DFT results

isolated molybdenum adatom on the (110) surface of copper subjected to 3% tensile biaxial strain by transition-state theory on RPBE with r2SCAN+rVV10's prefactor (remark: not checked against measurements; the adatom is metastable, as it's lower once it enters or rearranges the surface) → Γ$_{hop}$ per path in the easiest direction at 25 °C 5e+09 s⁻¹, Γ$_{hop}$ per path in the easiest direction at 100 °C 1.6e+10 s⁻¹, Γ$_{hop}$ per path in the easiest direction at 250 °C 5.8e+10 s⁻¹
lone Cu adatom on the Ni-alloyed Ru(0001) surface, with Ni in 25% of top-layer sites by transition-state theory on PBEsol with r2SCAN+rVV10's prefactor (remark: not checked against measurements; the added element's arrangement is assumed; only a scale, as the barrier is under 3 kT) → Γ$_{hop}$ per path in the easiest direction at 400 °C 1.6e+11 s⁻¹